SiI2(OCH3)2 + HI → SiI3OCH3 + CH3OH (gas-phase protonolysis) | transition-state theory with Eckart tunneling on CCSD(T)//ωB97X-D3(BJ) (remark: the same calculation in ωB97M-V missed its lab check on rates; its basis overbinds saddles with such heavy atoms, so the barrier is probably too low) | log₁₀ of the second-order rate constant (cm³ molecule⁻¹ s⁻¹) in the infinite-pressure limit at 100 °C -26.9 | log₁₀ of the second-order rate constant (cm³ molecule⁻¹ s⁻¹) in the infinite-pressure limit at 200 °C -24.2 | log₁₀ of the second-order rate constant (cm³ molecule⁻¹ s⁻¹) in the infinite-pressure limit at 300 °C -22.4 | log₁₀ of the second-order rate constant (cm³ molecule⁻¹ s⁻¹) in the infinite-pressure limit at 400 °C -21.1
the aqueous cleavage of the Si-O bond of SiF3-OSiH3 (a cluster model of SiO2) by water, 4 further explicit waters, in pure water, associative path | B3LYP-D4/C-PCM (remark: this method missed its lab check) | Gibbs free energy at 25 °C of the upper point relative to the lower point (points taken from the ωB97M-V barrier) 36.2 kJ/mol
amorphous In-Ga-Zn-O (In:Ga:Zn = 1:4:1), Ga atom (with a share of the trapped electrons; neighbours O at 1.88, 1.90 and 1.91 Å; nearest metal Ga at 2.44 Å; 2.62 Å from the defect) at an O vacancy holding one H (charge -1; as H on metal; the missing O was bonded to 1 In, 2 Ga and 1 Zn; nearest metals Ga at 1.7 Å, Zn at 2.1 Å, In at 2.3 Å, Ga at 2.6 Å and Ga at 3.4 Å) | r²SCAN (remark: not checked against measurements; a learned potential made the glass; metals trap two of the electrons, and in HSE06 such forms are almost never as stable as charge +1; includes a lasting rearrangement of the glass; without the cell's charged background, about 0.2 eV higher per unit of positive charge; with the core hole its sign may differ) | initial-state gallium 1s core-electron binding energy minus its mean value in the film without defects 0.13 eV | Ga 1s BE shift (initial state only, same atom, defective minus pristine) 0.23 eV
AlH(CH3)2* → Al(CH3)2* + H* on the Al-terminated Al3Ti(110) surface with 3.6 CH3CH(CH3)O/nm² preadsorbed, surface cell area 1.4 nm² | r2SCAN+rVV10//rev-vdW-DF2 (remark: the same calculation in rev-vdW-DF2 missed its lab check on clean surfaces' barriers; the layer rearranges into a higher form than its reference, and a lower one may exist; the barrier may be too low, as DFT didn't follow the whole path; it binds differently on the clean surface) | transition-state destabilisation relative to the clean surface, both energies referenced to the gas (positive = less stable) 1.12 eV
zincite (zinc(II) oxide), Os replacing Zn, charge +3, spin 1/2, about Cs symmetry, nucleus: Zn with 3 O at 1.89 to 1.97 Å, 3.11 Å from the atom with the most spin | DD-PBE0 on HSE06 geometries (remark: the isotropic part lacks core polarization) | ⁶⁷Zn isotropic hyperfine interaction A_iso 13.4 MHz | ⁶⁷Zn anisotropic hyperfine constant b (A∥ = a + 2b) 0.57 MHz
amorphous In-Ga-Zn-O (In:Ga:Zn = 10:1:1), In atom (bonded to 5 O at 2.03 to 2.26 Å), melt-quench model no. 5, without defects | r²SCAN (remark: such values missed their lab check, which had only other elements; a learned potential made the glass) | ¹¹⁵In NQCC (C_Q) 240 MHz | asymmetry parameter of the nuclear quadrupole interaction 0.83
hydroxylated monoclinic HfO2(-111) surface bearing 2.3 terminal OH and 2.3 bridging OH per nm², reaction O-H* + InCp → O-In* + CpH (first ligand exchange), 1.31 nm² supercell | r2SCAN+rVV10 (remark: other bonds change too) | zero-point vibrational energy (ZPVE) correction to the barrier from the adsorbed state -0.16 eV | ZPE(TS) − ZPE(separated reactants) -0.13 eV | ZPE(separated products) − ZPE(separated reactants) -0.02 eV
scission of surface-bound SiH3SiH2SiH2 into surface-bound SiH3SiH2 and SiH2 on the Si/Ti termination of Ti5Si3(0001) | harmonic transition-state theory on RPBE//rev-vdW-DF2 (remark: the program warned about an electronic state; only an estimate, as no saddle converged) | 300 °C reverse rate constant per site at unit coverages, log10(k/s⁻¹) -1.0
2-atom Bi nucleus on an Ir(111) substrate, lowest-energy geometry found, no chemical reaction with the support | r2SCAN+rVV10 (remark: this method missed its lab check) | island binding energy per atom with respect to well-separated adatoms (> 0 if bound) -0.05 eV | detachment energy of one atom to an isolated adatom -0.09 eV | energy released per atom on forming the adsorbed cluster from free gas-phase atoms (positive if exothermic) 4.34 eV
F⁻ attack on a Hf(OH)3-OHf(OH)3 cluster representing HfO2 with Hf–O bond rupture in aqueous medium, pathway with the entering group first bound to the metal, at 1 M etchant with 3 more explicit waters | r2SCAN-D4/SMD//B3LYP-D4 (remark: this method missed its lab check; the metal has fewer neighbors than in many solids, so may react far more easily than its film; the metal may hold too few waters; ωB97M-V's barriers on metals are below measured ones; forms with a further bridge, which can be much lower, were left out) | Gibbs energy of activation at 25 °C taken as the largest increase from the reactants or any preceding minimum 53.7 kJ/mol | log10 of the Eyring rate constant per bond (s⁻¹) at 25 °C and 1 M etchant 3.4
reaction AlH(CH3)2* → AlH(CH3)* + CH3* on Al-terminated RuAl(100) precovered with 2.5 (EtCp) per nm², surface cell area 1.61 nm² | harmonic transition-state theory on RPBE//rev-vdW-DF2 (remark: the layer rearranges into a higher form than its reference, and a lower one may exist; the barrier may be too high, as the path starts above the reactants' lowest state; the search may have missed a lower arrangement of the layer; the barrier may be too low, as DFT didn't follow the whole path; the reactant is unbound in this method, so this means little) | log10 of the forward rate coefficient in s⁻¹ at 200 °C -6.7 | log10 of the forward rate coefficient in s⁻¹ at 300 °C -3.2 | log10 of the forward rate coefficient in s⁻¹ at 400 °C -0.8
clean β-Si3N4(10-10) slab, C atom (in C3H9Si; bonded to 3 H and Si; C-Si 1.88 Å) of reacted SiMe3Cl (split into C3H9Si (on N) and Cl (on Si)), areal coverage of 0.76 per square nanometer | PBEsol ΔSCF on r2SCAN+rVV10 geometries (remark: its lab check passed, but had no case like this; other products may be lower) | E_B(C 1s) (adsorbate-free surface E_vac = 0, calibrated to one experimental line) 289.58 eV